Calculated properties

| formula | space group | theory | titanium 3d density of states at the Fermi energy per eV per titanium atom | palladium 4d density of states at the Fermi energy per eV per palladium atom | indium 5s density of states at the Fermi energy per eV per indium atom | indium 5p density of states at the Fermi energy per eV per indium atom |
|---|---|---|---|---|---|---|
| In₂Pd₉Ti | P4/mmm, No. 123 | DFT-r2SCAN | 0.62 | 0.49 | 0.15 | 0.16 |